Calculated properties

| Crystal | Space group | Method | Absolute energy offset of the nearest Weyl/Dirac point from the Fermi energy in r²SCAN [eV] | k-space separation of the Weyl nodes closest to the Fermi level (r2SCAN) [Å⁻¹] |
|---|---|---|---|---|
| NaCdBi | P4/nmm | r²SCAN with spin-orbit coupling | 0.03 | 0.00 |